Simulation summary

- Al2Si2P3Br3 [P31m]: LDA direction-averaged hole mass mh (harmonic mean) 1.337 m0
- La2CoPtO6 [P21/c]: HSE06 (remark: doubtful) direction-averaged hole mass mh (harmonic mean) 2.422 m0
- BaHBr2 [Pm]: PBEsol (remark: doubtful) direction-averaged hole mass mh (harmonic mean) 3.600 m0
- Li2TeI6 [R-3], sheet, 2 layers: r2SCAN+rVV10+SOC direction-averaged hole mass mh (harmonic mean) 1.819 m0
- In5Ga3Te2Se4S2 [Pm]: rev-vdW-DF2 direction-averaged hole mass mh (harmonic mean) 0.128 m0, enthalpy of mixing ΔH_mix from the P2/m end members Ga4TeSe2S and In4TeSe2S 10.93 meV per atom
- LiTlCl4 [C2/m]: TASK (remark: doubtful) direction-averaged hole mass mh (harmonic mean) 4.830 m0
- CaInO2Cl [C2/m]: PBEsol (remark: doubtful) direction-averaged hole mass mh (harmonic mean) 3.697 m0
- LaAgOSe [P4/nmm]: LDA direction-averaged hole mass mh (harmonic mean) 0.440 m0
- YSc2N3 [Pmmn]: r2SCAN+SOC direction-averaged hole mass mh (harmonic mean) 0.367 m0
- Hf4TiSSe9 [Cm]: optB88-vdW (remark: doubtful: the gap is so narrow that the bands may be inverted) direction-averaged hole mass mh (harmonic mean) 0.237 m0
- ZnMoF6 [C2/m]: HLE17 (remark: doubtful) direction-averaged hole mass mh (harmonic mean) 8.739 m0
- InAl4Sb5 [I-4m2]: WC direction-averaged hole mass mh (harmonic mean) 0.151 m0
- TeSe2 [C2]: rVV10 (remark: doubtful: it relaxed to a cell whose proportions differ from the given one's by over 8%) direction-averaged hole mass mh (harmonic mean) 0.168 m0
- Pb2Sn2S3Te [Amm2]: r2SCAN+rVV10 direction-averaged hole mass mh (harmonic mean) 0.114 m0
- InAlSe2 [Cc]: r²SCAN direction-averaged hole mass mh (harmonic mean) 0.533 m0
- GeC [P42/mnm]: LDA direction-averaged hole mass mh (harmonic mean) 0.592 m0
- Cu4LaSb3O4S2Se2 [I4mm]: r²SCAN direction-averaged hole mass mh (harmonic mean) 0.692 m0, enthalpy of mixing ΔH_mix from the P4mm end members Cu2Sb2O2SSe and Cu2La2O2SSe -31.50 meV per atom
- HfZrSe6 [P-1]: r2SCAN+rVV10 direction-averaged hole mass mh (harmonic mean) 0.558 m0, enthalpy of mixing ΔH_mix from the P21/m end members HfSe3 and ZrSe3 -0.051 meV per atom
- MgHg3SeTe3 [Pmm2]: r²SCAN (remark: doubtful: the gap is so narrow that the bands may be inverted) direction-averaged hole mass mh (harmonic mean) 0.398 m0
- La2SeF2Cl2 [R-3m]: vdW-DF2 direction-averaged hole mass mh (harmonic mean) 1.089 m0
- Pd2PtZn2O8 [C2/m]: r²SCAN (remark: doubtful) direction-averaged hole mass mh (harmonic mean) 2.943 m0
- Ba4SbBr5 [C2/m]: r2SCAN+SOC direction-averaged hole mass mh (harmonic mean) 1.493 m0
- CaSb2F12 [C2], sheet, 2 layers: r2SCAN+D4 (remark: doubtful) direction-averaged hole mass mh (harmonic mean) 5.519 m0
- HgTeCl [P-1], sheet, 1 layer: r2SCAN+D3(BJ) direction-averaged hole mass mh (harmonic mean) 0.250 m0
- Ti2FePdSb2 [I-42d]: r²SCAN direction-averaged hole mass mh (harmonic mean) 0.705 m0
- At2Br [C2]: rev-vdW-DF2 (remark: doubtful) direction-averaged hole mass mh (harmonic mean) 1.411 m0
- HfZr3S8 [P2/m]: r2SCAN+D3(BJ) direction-averaged hole mass mh (harmonic mean) 0.790 m0
- In3GaAl2N6 [C2]: r2SCAN+D3(BJ) (remark: doubtful) direction-averaged hole mass mh (harmonic mean) 0.411 m0
- Sn3PbO8 [Pm]: r²SCAN direction-averaged hole mass mh (harmonic mean) 1.955 m0, enthalpy of mixing ΔH_mix from the Pnma end members PbO2 and SnO2 11.62 meV per atom
- In3Al2P5 [Cm]: PBEsol direction-averaged hole mass mh (harmonic mean) 0.245 m0, isotropic shear modulus μ (Hill approximation) 37.04 GPa, Hill-averaged Young's modulus 95.30 GPa, Poisson's ratio νH in the Hill approximation 0.286, Vickers hardness HV from an empirical formula 5.593 GPa
- Al2GeSe [I-42d]: SOGGA direction-averaged hole mass mh (harmonic mean) 0.513 m0
- SnCd2HgS4 [I-4]: r²SCAN direction-averaged hole mass mh (harmonic mean) 0.906 m0